Task: estimate the PBEsol ΔSCF on r2SCAN+rVV10 geometries result for a surface Si atom (bonded to 4 O, and to O of the adsorbate; 1.5 Å below the adsorbate-free surface's top heavy atom) beside intact adsorbed butanal on dried a-SiO2 slab with a free OH coverage of 1.4 nm⁻² and strained Si exposed at the surface (coverage 0.69 per nm²) (remark: its lab check passed, but had no case like this; one small patch, and a learned potential made the glass; the surface is metastable, as it has a lower form; at best metastable, as a reacted form is lower).
Answer: core-level Si 2p3/2 binding energy (from the vacuum level of the adsorbate-free surface, calibrated to one measured line) 109.25 eV and core-level Si 2p3/2 binding-energy shift (relative to the substrate's own line) 0.68 eV

Task: estimate the scalar-relativistic CCSD(T) result for a two-atom system of uncharged Li and V in free space (lowest electronic state found, relative to the separate atoms) (remark: not checked against measurements).
Answer: interaction energy (1.3 Å apart) 5.405 eV, interaction energy (1.4 Å apart) 3.882 eV and interaction energy (1.5 Å apart) 2.588 eV

Task: estimate the HSE06 ΔSCF on r2SCAN geometries result for a vacancy of Al in zinc-blende AlAs (F-43m) (charge -3, atom: As with 3 Al at 2.40 to 2.41 Å, 2.2 Å from the defect) (remark: such values missed their lab check).
Answer: core-level As 3d binding-energy shift (relative to the perfect crystal) -1.76 eV

Task: estimate the r2SCAN + a Boltzmann size-effect model result for trigonal Ni2In3 (P-3m1) ((10-10) top surface, current along [-12-10], single crystal with fully diffuse surfaces) (remark: not checked against measurements; its bulk resistivity comes from a calculation that missed its lab check).
Answer: thin-film resistivity at 295 K (5 nm thick) 20.2 μΩ cm, thin-film resistivity at 295 K (10 nm thick) 13.7 μΩ cm and thin-film resistivity at 295 K (20 nm thick) 10.1 μΩ cm

Q: What does r2SCAN+rVV10 on r2SCAN geometries give for an excess Ru atom in non-crystalline Nb2O5 (charge 0, mean over cells) (remark: not checked against measurements; a learned potential made the glass)?
A: The barrier to migrate 10 Å from its lowest site is 2.28 eV.

Task: estimate the B2GP-PLYP-D3(BJ)//ωB97X-D3(BJ) result for the gas-phase dissociation GeF4(OH2) → GeF4 + H2O (remark: not checked against measurements).
Answer: bond dissociation energy at 0 K 0.26 eV

Q: What does HSE06-D3(BJ)//r2SCAN+rVV10 give for the reaction H* + H* → H2(g) (recombinative desorption) at neighbouring atoms of two dimers in one row (Ge-H and Ge-H) on otherwise clean Ge(001)-2×1 having one B atom as dimer partner of the first atom (2.56 nm² cell) (remark: not checked against measurements)?
A: The reaction energy (to the separated products) is 1.08 eV, the reaction energy (to the adsorbed products, before desorption) is 1.01 eV and the desorption energy of the gaseous product is 0.06 eV.

Q: What does RPBE//rev-vdW-DF2 give for the CH3C(O)CHCHCHCH* + O* → CH3C(O)CHCCHCH* + OH* step on the (111) surface of Ir?
A: The activation barrier from the separately adsorbed reactants is 1.51 eV.

Task: estimate the harmonic transition-state theory on RPBE//rev-vdW-DF2 result for breakdown of SiF(CH3)3 already adsorbed on ruthenium (0001) into SiF(CH3)2* and CH3*.
Answer: log10 of the backward rate constant in s⁻¹ (300 °C, per site at unit coverages) -3.5 and log10 of the reaction probability per collision from the gas (300 °C) -21.8

Q: What does rev-vdW-DF2 give for the cleavage of adsorbed TaNBr2 into adsorbed TaBr2 and one N adatom on the N-terminated (10-11) face of epsilon-TaN (remark: this method missed its lab check; the saddle has no imaginary mode on a rigid slab)?
A: The activation barrier from the adsorbed reactant is 1.62 eV.

Q: What does PBEsol give for wurtzite-structure GaN containing 8.33 at.% lithium and 16.7 at.% silicon relative to total cations (stress-free, one quasi-random Ga36Si8Li4N48 cell) (remark: not checked against measurements)?
A: The static permittivity perpendicular to c (at fixed strain) is 10.24 and the static permittivity along c (at fixed strain) is 10.95.

Q: What does RPBE on rescaled rev-vdW-DF2 geometries give for substitutional In at the Mo site 2.4 Å below the Si-terminated Mo3Si(110) surface (remark: the same calculation in rev-vdW-DF2 missed its lab check on pure metals)?
A: The substitution energy (In taken from gaseous InH3 minus 3/2 H2, Mo returned to solid Mo) is 1.15 eV and the segregation energy (from the like site 4.1 Å deep, negative if this site is favored) is -0.07 eV.